DFT (r2SCAN) gives an In atom (neighbours O at 2.10, 2.15, 2.18, 2.24 and 2.62 Å; H at 1.82 Å; nearest metal In at 3.26 Å; 1.82 Å from the defect) at an O vacancy holding one H (charge -1; as H on metal; the missing O was bonded to 1 In and 3 Zn; nearest metals Zn at 2.2 Å, Zn at 2.2 Å, Zn at 2.2 Å, In at 2.3 Å and Zn at 2.7 Å) in amorphous In-Zn-O with In:Zn = 1:1 (remark: not checked against measurements; a learned potential made the glass; it may ionize in a larger cell; metals trap two of the electrons, and in HSE06 such forms are almost never as stable as charge +1; without the cell's charged background, about 0.2 eV higher per unit of positive charge; with the core hole its sign may differ) an initial-state chemical shift of the In 1s binding energy from its mean in the defect-free film of 0.19 eV and a defect-induced initial-state shift in the In 1s binding energy of the same atom of 0.10 eV.
DFT (r2SCAN) gives an In atom (neighbours O at 2.09, 2.17, 2.17, 2.17 and 2.39 Å; H at 1.92 Å; nearest metal Zn at 2.86 Å; 1.92 Å from the defect) at interstitial H (charge -1; as H on metal; nearest metals In at 1.9 Å, In at 2.0 Å, Zn at 2.8 Å, In at 2.9 Å and Zn at 3.1 Å) in amorphous In-Zn-O with In:Zn = 1:2 (remark: not checked against measurements; a learned potential made the glass; usually not the lowest form at this charge; without the cell's charged background, about 0.2 eV higher per unit of positive charge; with the core hole its sign may differ) an initial-state chemical shift of the In 1s binding energy from its mean in the defect-free film of -0.16 eV and a defect-induced initial-state shift in the In 1s binding energy of the same atom of -0.14 eV.
DFT (r2SCAN) predicts that an In atom (bonded to 6 O; 2.64 Å from the defect) at interstitial H (charge +1; as a hydroxyl; nearest metals In at 2.6 Å, In at 2.6 Å, In at 2.7 Å, Zn at 2.8 Å and Zn at 2.9 Å) in amorphous In-Zn-O with In:Zn = 2:1 (remark: not checked against measurements; a learned potential made the glass; without the cell's charged background, about 0.2 eV higher per unit of positive charge; with the core hole its sign may differ) has an initial-state chemical shift of the In 1s binding energy from its mean in the defect-free film of 0.20 eV and a defect-induced initial-state shift in the In 1s binding energy of the same atom of 0.27 eV.
DFT (r2SCAN) predicts that an In atom (bonded to 6 O; 2.56 Å from the defect) at interstitial H (charge -1; as a hydroxyl; nearest metals In at 2.6 Å, In at 2.7 Å, In at 2.8 Å, Zn at 3.2 Å and In at 3.2 Å) in amorphous mixed oxide of indium, gallium and zinc in the atomic proportions 4:1:1 (remark: not checked against measurements; a learned potential made the glass; it may ionize in a larger cell; metals trap two of the electrons, and in HSE06 such forms are almost never as stable as charge +1; without the cell's charged background, about 0.2 eV higher per unit of positive charge; with the core hole its sign may differ) has an initial-state chemical shift of the In 1s binding energy from its mean in the defect-free film of -0.17 eV and a defect-induced initial-state shift in the In 1s binding energy of the same atom of -0.24 eV.
DFT (r2SCAN) predicts that an In atom (bonded to 6 O; to 5 O without the defect; 3.92 Å from the defect) at an O vacancy (charge 0; the missing O was bonded to 2 In and 1 Zn; nearest metals In at 1.9 Å, Zn at 2.3 Å, Zn at 2.6 Å, In at 2.7 Å and Zn at 3.2 Å) in amorphous mixed oxide of indium, gallium and zinc in the atomic proportions 2:1:2 (remark: not checked against measurements; a learned potential made the glass; it may ionize in a larger cell; with the core hole its sign may differ) has an initial-state chemical shift of the In 1s binding energy from its mean in the defect-free film of -0.19 eV and a defect-induced initial-state shift in the In 1s binding energy of the same atom of -0.34 eV.
DFT (r2SCAN) gives an In atom (bonded to 5 O; 3.77 Å from the defect) at an O vacancy with one H 3.9 Å away (charge -1; as H on metal; the missing O was bonded to 1 In, 2 Ga and 1 Zn; the metals nearest to the vacant site are Ga at 1.8 Å, In at 2.0 Å, In at 2.2 Å, Zn at 2.5 Å and In at 3.2 Å) in amorphous mixed oxide of indium, gallium and zinc in the atomic proportions 1:2:1 (remark: not checked against measurements; a learned potential made the glass; the structure isn't a minimum in HSE06; metals trap two of the electrons, and in HSE06 such forms are almost never as stable as charge +1; without the cell's charged background, about 0.2 eV higher per unit of positive charge; with the core hole its sign may differ) an initial-state chemical shift of the In 1s binding energy from its mean in the defect-free film of -0.23 eV and a defect-induced initial-state shift in the In 1s binding energy of the same atom of -0.26 eV.
DFT (r2SCAN) predicts that an In atom (neighbours O at 2.11, 2.11, 2.12, 2.18 and 2.19 Å; nearest metal In at 3.24 Å; 2.35 Å from the defect) at an O vacancy (charge +2; the missing O was bonded to 3 In; nearest metals In at 2.2 Å, In at 2.3 Å, In at 2.4 Å, In at 3.1 Å and In at 3.2 Å) in amorphous In2O3 (remark: not checked against measurements; a learned potential made the glass; without the cell's charged background, about 0.2 eV higher per unit of positive charge; with the core hole its sign may differ) has an initial-state chemical shift of the In 1s binding energy from its mean in the defect-free film of 0.36 eV and a defect-induced initial-state shift in the In 1s binding energy of the same atom of 0.56 eV.
DFT (r2SCAN) gives an In atom (bonded to 5 O; 3.86 Å from the defect) at an O vacancy (charge 0; the missing O was bonded to 4 In; nearest metals In at 1.4 Å, In at 2.1 Å, In at 2.2 Å, In at 2.5 Å and In at 3.8 Å) in amorphous In-Ga-Zn oxide (In:Ga:Zn = 10:1:1) (remark: not checked against measurements; a learned potential made the glass; it may ionize in a larger cell; with the core hole its sign may differ) an initial-state chemical shift of the In 1s binding energy from its mean in the defect-free film of 0.01 eV and a defect-induced initial-state shift in the In 1s binding energy of the same atom of -0.16 eV.
DFT (r2SCAN) predicts that an In atom (bonded to 6 O; 3.50 Å from the defect) at an O vacancy (charge 0; the missing O was bonded to 4 In; nearest metals In at 1.9 Å, In at 2.3 Å, In at 2.5 Å, In at 2.7 Å and Zn at 3.1 Å) in amorphous In-Zn-O with In:Zn = 5:1 (remark: not checked against measurements; a learned potential made the glass; it may ionize in a larger cell; with the core hole its sign may differ) has an initial-state chemical shift of the In 1s binding energy from its mean in the defect-free film of 0.63 eV and a defect-induced initial-state shift in the In 1s binding energy of the same atom of 0.06 eV.
DFT (r2SCAN) predicts that an In atom (with a share of the trapped electrons; neighbours O at 2.11, 2.22, 2.31 and 2.45 Å; nearest metal Ga at 2.69 Å; 3.39 Å from the defect) at interstitial H (charge -1; as a hydroxyl; nearest metals Ga at 2.4 Å, Ga at 2.5 Å, Ga at 2.7 Å, Ga at 2.8 Å and In at 3.2 Å) in amorphous In-Ga oxide (In:Ga = 1:2) (remark: not checked against measurements; a learned potential made the glass; it may ionize in a larger cell; metals trap two of the electrons, and in HSE06 such forms are almost never as stable as charge +1; without the cell's charged background, about 0.2 eV higher per unit of positive charge; with the core hole its sign may differ) has an initial-state chemical shift of the In 1s binding energy from its mean in the defect-free film of -0.11 eV and a defect-induced initial-state shift in the In 1s binding energy of the same atom of -0.35 eV.
DFT (r2SCAN) predicts that an In atom (bonded to 7 O; to 6 O without the defect; 3.43 Å from the defect) at interstitial H (charge -1; as a hydroxyl; nearest metals Ga at 2.3 Å, In at 2.6 Å, In at 2.8 Å, Ga at 3.0 Å and In at 3.3 Å) in amorphous In-Ga-O with In:Ga = 3:1 (remark: not checked against measurements; a learned potential made the glass; the structure isn't a minimum in HSE06; it may ionize in a larger cell; metals trap two of the electrons, and in HSE06 such forms are almost never as stable as charge +1; includes a lasting rearrangement of the glass; without the cell's charged background, about 0.2 eV higher per unit of positive charge; with the core hole its sign may differ) has an initial-state chemical shift of the In 1s binding energy from its mean in the defect-free film of 0.11 eV and a defect-induced initial-state shift in the In 1s binding energy of the same atom of 0.05 eV.
DFT (r2SCAN) gives an In atom (bonded to 5 O and 1 H; to 5 O without the defect; 2.18 Å from the defect) at interstitial H (charge -1; as H on metal; nearest metals Ga at 1.7 Å, Zn at 2.2 Å, In at 2.2 Å, Zn at 2.8 Å and In at 3.1 Å) in amorphous mixed oxide of indium, gallium and zinc in the atomic proportions 1:1:2 (remark: not checked against measurements; a learned potential made the glass; usually not the lowest form at this charge; without the cell's charged background, about 0.2 eV higher per unit of positive charge; with the core hole its sign may differ) an initial-state chemical shift of the In 1s binding energy from its mean in the defect-free film of 0.08 eV and a defect-induced initial-state shift in the In 1s binding energy of the same atom of -0.21 eV.